DFT results

[RPBE] trigonal Mo3ReS4Se4 (P3m1, no. 156), ε_biax = +1% in the (0001) plane (remark: doubtful): DOS near EF (about ±0.4 eV) = 0.278 states/eV per atom
[DFT-PBE] monoclinic Sb4Ga4P5As3 (Cm, no. 8): DOS near EF (about ±0.4 eV) = 0.184 states/eV per atom
[RPBE] RuNiAl2 (P4mm), +1% uniaxial strain along [001]: DOS near EF (about ±0.4 eV) = 0.484 states/eV per atom, ΔE vs. the undeformed cell = 1.001 meV per atom, stress along the uniaxial loading direction (positive for tension) = 2.209 GPa
[DFT-r2SCAN] monoclinic VSn3S8 (P2/m, no. 10): DOS near EF (about ±0.4 eV) = 0.267 states/eV per atom, DOS spin polarization near EF = 66.34 %, largest atomic spin magnetic moment = 1.165 μ_B